When a C atom (bonded to 1 P at 1.92 Å and 3 Si at 1.92 to 1.95 Å; bonded to the added P; 1.2 Å into the 4H-SiC from the interface at the Si face (0001) of 4H-SiC) at a Si dangling bond (backed by three C) with P in place of the Si (charge 0; 0.5 Å into the 4H-SiC from the interface at the Si face (0001) of 4H-SiC) in a stack of 4H-SiC/SiO2 heterostructure formed on the polar faces (model no. 3) is calculated with HSE06 hybrid DFT (remark: one small model of the interface), the ground-state intrinsic atomic orbital charge q_IAO of C is -0.95 e.